Simulation summary

According to DFT-PBEsol, tetragonal Pb2ZrSnO6 (P4mm, no. 99) (-2.25% (100) biaxial strain, out-of-plane dimension fixed) has a hole mass (harmonic mean over directions) of 0.810 m_e, an energy relative to the unstrained cell of 17.34 meV/atom and a mean in-plane stress, positive in tension of -8.888 GPa.
At the GFN1-xTB (tight binding) level, hexagonal boron nitride (uniaxial strain ε = -2.4% along [11-20]) (remark: doubtful) shows a hole mass (harmonic mean over directions) of 1.234 m_e.
According to r²SCAN+D4, cubic CsCaH3 (cesium calcium hydride) (Pm-3m, no. 221) (+2% (111) biaxial strain, out-of-plane dimension fixed) has a hole mass (harmonic mean over directions) of 0.988 m_e, an energy relative to the unstrained cell of 2.994 meV/atom and a mean in-plane stress, positive in tension of 1.194 GPa.
According to DFT-PBEsol, orthorhombic ordered Hf0.75Zr0.25O2 (Pmm2, no. 25) (uniaxial strain ε = -1% along [001]) (remark: doubtful) has a hole mass (harmonic mean over directions) of 2.357 m_e.
At the PBE+D3(BJ) level, Na2CO3 (C2/m) (remark: doubtful) shows a hole mass (harmonic mean over directions) of 3.121 m_e.
At the WC level, cubic ordered Sn0.5Si0.5O2 (F-43m, no. 216) (remark: doubtful) shows a hole mass (harmonic mean over directions) of 2.109 m_e.
At the LAK level, monoclinic Ge2SiN4 (Cc, no. 9) (remark: doubtful) shows a hole mass (harmonic mean over directions) of 1.354 m_e.
According to DFT-PBEsol, monoclinic ordered Mg0.5Zn0.5O (Cm, no. 8) (biaxially strained by +1.5% in the (001) plane) has a hole mass (harmonic mean over directions) of 0.835 m_e, an energy relative to the unstrained cell of 2.812 meV/atom and a mean in-plane stress, positive in tension of 2.610 GPa.